Relaxed structures from a DFT study of these cases:
- W on Si's site in CoSi2 (Fm-3m)
- off-center W on Co's site in CoSi2 (Fm-3m)
- interstitial W in CoSi2 (Fm-3m)
- interstitial W next to a vacancy of Co in CoSi2 (Fm-3m)

They can include metastable forms and reference structures, such as a clean host or a free molecule. Learned potentials proposed many of the starting structures, and made any amorphous part.

A periodic cell (Co63Si128W), relaxed in r2SCAN:
192
Lattice="0 10.632 10.632 10.632 0 10.632 10.632 10.632 0" pbc="T T T"
Co 7.956 7.954 0
Si 1.334 1.32 1.32
Si 3.973 3.975 1.322
Si 6.636 6.608 1.333
Si 9.322 9.168 1.464
Co 13.257 10.632 2.631
Co 0.029 2.651 2.651
Co 5.307 2.658 2.658
Co 2.659 5.316 2.659
Co 5.295 7.945 2.687
Co 7.956 10.632 2.678
Si 3.973 1.322 3.975
Si 1.332 3.99 3.99
Si 3.987 3.99 3.99
Si 6.643 3.984 3.984
Si 3.973 6.63 4.002
Si 6.65 6.631 4.001
Si 9.314 6.64 3.992
Si 6.636 9.299 4.024
Si 9.296 9.305 4.029
Si 11.972 9.301 4.013
Si 9.296 11.959 4.029
Si 11.972 11.963 4.013
Co 2.659 2.659 5.316
Co 0.005 5.316 5.316
Co 5.317 5.316 5.316
Co 2.659 7.973 5.316
Co 7.979 7.969 5.322
Co 5.308 10.632 5.334
Co 10.634 10.632 5.326
Co 7.979 13.295 5.322
Si 6.636 1.333 6.608
Si 3.973 4.002 6.63
Si 6.65 4.001 6.631
Si 9.314 3.992 6.64
Si 1.332 6.642 6.642
Si 3.987 6.642 6.642
Si 6.643 6.648 6.648
Si 9.311 6.647 6.647
Si 11.963 6.645 6.645
Si 14.613 9.305 6.633
Si 14.613 11.959 6.633
Si 9.311 14.617 6.647
Si 11.963 14.618 6.645
Si 3.973 9.31 6.657
Si 6.646 9.3 6.656
Si 9.303 9.301 6.657
Si 11.968 9.304 6.651
Si 6.646 11.964 6.656
Si 9.303 11.962 6.657
Si 11.968 11.96 6.651
Co 5.295 2.687 7.945
Co 7.956 0 7.954
Co 2.659 5.316 7.973
Co 7.979 5.322 7.969
Co 0.029 7.981 7.981
Co 5.307 7.974 7.974
Co 10.64 7.975 7.975
Co 7.974 10.632 7.978
Co 13.302 10.632 7.98
Co 10.64 13.289 7.975
Co 7.979 15.942 7.969
Si 9.322 1.464 9.168
Si 17.196 9.205 9.205
Si 17.196 12.059 9.205
Si 6.636 4.024 9.299
Si 9.296 4.029 9.305
Si 11.972 4.013 9.301
Si 14.613 6.633 9.305
Si 3.973 6.657 9.31
Si 6.646 6.656 9.3
Si 9.303 6.657 9.301
Si 11.968 6.651 9.304
Si 1.334 9.312 9.312
Si 3.996 9.3 9.3
Si 6.643 9.303 9.303
Si 9.304 9.305 9.305
Si 11.964 9.305 9.305
Si 14.616 9.307 9.307
Si 3.996 11.964 9.3
Si 6.643 11.961 9.303
Si 9.304 11.959 9.305
Si 11.964 11.959 9.305
Si 14.616 11.957 9.307
Si 6.646 14.608 9.3
Si 9.303 14.607 9.301
Si 11.968 14.613 9.304
Si 14.613 14.631 9.305
Si 9.296 17.235 9.305
Si 11.972 17.251 9.301
Co 13.257 2.631 10.632
Co 7.956 2.678 10.632
Co 5.308 5.334 10.632
Co 10.634 5.326 10.632
Co 7.974 7.978 10.632
Co 13.302 7.98 10.632
Co 5.314 10.632 10.632
Co 10.635 10.632 10.632
Co 16.011 10.632 10.632
W 18.7 10.632 10.632
Co 7.974 13.286 10.632
Co 13.302 13.284 10.632
Co 5.308 15.93 10.632
Co 10.634 15.938 10.632
Co 13.257 18.633 10.632
Si 9.296 4.029 11.959
Si 11.972 4.013 11.963
Si 14.613 6.633 11.959
Si 6.646 6.656 11.964
Si 9.303 6.657 11.962
Si 11.968 6.651 11.96
Si 3.996 9.3 11.964
Si 6.643 9.303 11.961
Si 9.304 9.305 11.959
Si 11.964 9.305 11.959
Si 14.616 9.307 11.957
Si 3.996 11.964 11.964
Si 6.643 11.961 11.961
Si 9.304 11.959 11.959
Si 11.964 11.959 11.959
Si 14.616 11.957 11.957
Si 6.646 14.608 11.964
Si 9.303 14.607 11.962
Si 11.968 14.613 11.96
Si 14.613 14.631 11.959
Si 17.268 14.656 11.965
Si 9.296 17.235 11.959
Si 11.972 17.251 11.963
Si 14.605 17.289 11.954
Si 11.966 19.944 11.952
Si 17.196 9.205 12.059
Si 17.196 12.059 12.059
Si 19.954 12.096 12.096
Co 7.979 5.322 13.295
Co 10.64 7.975 13.289
Co 7.974 10.632 13.286
Co 13.302 10.632 13.284
Co 10.64 13.289 13.289
Co 15.927 13.319 13.319
Co 7.979 15.942 13.295
Co 13.291 15.948 13.291
Co 10.661 18.613 13.283
Co 15.939 18.606 13.29
Si 9.311 6.647 14.617
Si 11.963 6.645 14.618
Si 6.646 9.3 14.608
Si 9.303 9.301 14.607
Si 11.968 9.304 14.613
Si 14.613 9.305 14.631
Si 6.646 11.964 14.608
Si 9.303 11.962 14.607
Si 11.968 11.96 14.613
Si 14.613 11.959 14.631
Si 9.311 14.617 14.617
Si 11.963 14.618 14.618
Si 14.605 14.634 14.634
Si 17.282 14.633 14.633
Si 19.946 14.624 14.624
Si 11.964 17.274 14.622
Si 14.619 17.274 14.622
Si 17.275 17.28 14.616
Si 14.605 19.941 14.607
Si 17.268 11.965 14.656
Co 7.979 7.969 15.942
Co 5.308 10.632 15.93
Co 10.634 10.632 15.938
Co 7.979 13.295 15.942
Co 13.291 13.291 15.948
Co 10.637 15.948 15.948
Co 15.949 15.948 15.948
Co 13.291 18.605 15.948
Si 9.296 9.305 17.235
Si 9.296 11.959 17.235
Si 17.268 19.931 17.24
Si 11.972 9.301 17.251
Si 11.972 11.963 17.251
Si 14.605 11.954 17.289
Si 11.964 14.622 17.274
Si 14.619 14.622 17.274
Si 17.275 14.616 17.28
Si 14.605 17.262 17.262
Si 17.282 17.263 17.263
Si 19.946 17.272 17.272
Co 13.257 10.632 18.633
Co 10.661 13.283 18.613
Co 15.939 13.29 18.606
Co 13.291 15.948 18.605
Co 15.927 18.577 18.577
Si 19.954 19.799 19.799
Si 11.966 11.952 19.944
Si 14.605 14.607 19.941
Si 17.268 17.24 19.931
